Simulation summary

Within rev-vdW-DF2, CO$_2$ on Si-terminated tetragonal MoSi$_2$(112) with 12.1 preadsorbed O atoms per nm² (slab area 1.24 × 10⁻¹⁴ cm² per cell) (remark: the surface itself rearranges; the layer has a lower arrangement that the search missed; may include a further rebuilding of the surface) is found to have a net Bader charge on the adsorbate of 0.01 e, a work function change on adsorption of -0.31 eV and a highest harmonic wavenumber of the adsorbate of 2337 cm-1.

Within rev-vdW-DF2, SiH3 adsorbed on Mo(110) precovered with 5.3 Cl per nm² (1.12 nm² cell) (remark: the layer rearranges into a higher form than its reference, and a lower one may exist) is found to have a net Bader charge on the adsorbate of -0.55 e, a work function change on adsorption of 0.00 eV and a highest harmonic wavenumber of the adsorbate of 2156 cm-1.

Within r2SCAN+rVV10, SrCp2 adsorbed on hydroxylated α-Al2O3(0001), with 15.3 bridging OH per nm² (0.73 intact molecules per nm²) is found to have a net Bader charge on the adsorbate of 0.03 e and a vacuum level shift on adsorption of 1.57 eV.

Within r2SCAN+rVV10, AlCl on α-cristobalite SiO$_2$(101) with 4.9 single silanols per nm² (0.61 intact molecules per nm²) (remark: at best metastable, as a reacted form is lower in r2SCAN+rVV10) is found to have a net Bader charge on the adsorbate of 0.16 e and a vacuum level shift on adsorption of 0.37 eV.

CH2F2 adsorbed on TiN(111), with a full layer of NH in the places of the next N (coverage 1.08 per nm², intact) was studied in r2SCAN+rVV10 (remark: an idealized termination), where its net Bader charge on the adsorbate equals -0.02 e and its work function change on adsorption equals 0.20 eV.

ring fragment cyclo[C(CH$_2$CH$_3$)(SiI$_2$)CHCHCHCH] adsorbed on the Si-terminated NiSi$_2$(111) facet was studied in rev-vdW-DF2, where its net Bader charge on the adsorbate equals -1.16 e, its work function change on adsorption (one adsorbate per 1.54 nm²) equals -0.26 eV and its highest harmonic wavenumber of the adsorbate equals 3095 cm-1.

cyclo[CH$_2$CH$_2$CH$_2$CHCH$_2$CH$_2$CHCH]* on Ir(111) was studied in rev-vdW-DF2, where its net Bader charge on the adsorbate equals -0.15 e, its work function change on adsorption (one adsorbate per 1.03 nm²) equals -1.20 eV and its highest harmonic wavenumber of the adsorbate equals 2950 cm-1.

CO adsorbed on hydroxylated β-Ga$_2$O$_3$(010) with 5.8 terminal OH and 5.8 bridging OH per nm² (0.73 intact molecules per nm²) was studied in r2SCAN+rVV10, where its net Bader charge on the adsorbate equals 0.01 e and its vacuum level shift on adsorption equals -0.06 eV.

TiI4 adsorbed on Si(100)-(2×1), with one H on each dimer atom (coverage 0.85 per nm², intact) was studied in r2SCAN+rVV10, where its net Bader charge on the adsorbate equals 0.02 e and its vacuum level shift on adsorption equals 0.00 eV.

Within rev-vdW-DF2, cyclo[CH$_2$CH$_2$CHCHCH$_2$CHCHCH]* on Cu(111) is found to have a net Bader charge on the adsorbate of -0.21 e, a work function change on adsorption (one adsorbate per 0.9 nm²) of -0.84 eV and a highest harmonic wavenumber of the adsorbate of 3048 cm-1.

Within rev-vdW-DF2, cyclo[C(C)CHCHCHCH] adsorbed on Rh(111) is found to have a net Bader charge on the adsorbate of -0.43 e, a work function change on adsorption (one adsorbate per 1.01 nm²) of -0.78 eV and a highest harmonic wavenumber of the adsorbate of 3101 cm-1.

Al(NMe2)3 adsorbed on bare Ru(0001) (0.99 intact molecules per nm²) was studied in r2SCAN+rVV10, where its net Bader charge on the adsorbate equals 0.29 e and its work function change on adsorption equals -1.89 eV.

Within rev-vdW-DF2, CH$_2$C(C)CH$_2$ surface species on an Al$_3$Ta(110) slab with aluminum termination is found to have a net Bader charge on the adsorbate of -2.75 e, a work function change on adsorption (one adsorbate per 1.4 nm²) of 0.14 eV and a highest harmonic wavenumber of the adsorbate of 3030 cm-1.

SiMe3Cl adsorbed on hydroxylated bixbyite In2O3(111), with 3.4 bridging OH per nm² (0.56 intact molecules per nm²) was studied in r2SCAN+rVV10 (remark: at best metastable, as a reacted form is lower in r2SCAN+rVV10), where its net Bader charge on the adsorbate equals 0.02 e and its vacuum level shift on adsorption equals -0.37 eV.

the OH adsorbate on the Si/Ti-terminated Ti$_5$Si$_3$(0001) facet was studied in rev-vdW-DF2 (remark: the program warned about an electronic state), where its net Bader charge on the adsorbate equals -0.72 e, its work function change on adsorption (one adsorbate per 1.44 nm²) equals -0.35 eV and its highest harmonic wavenumber of the adsorbate equals 3648 cm-1.

Within rev-vdW-DF2, NH$_2$ surface species on a RuAl(100) slab with aluminum termination is found to have a net Bader charge on the adsorbate of -0.88 e, a work function change on adsorption (one adsorbate per 1.07 nm²) of -0.18 eV and a highest harmonic wavenumber of the adsorbate of 3387 cm-1.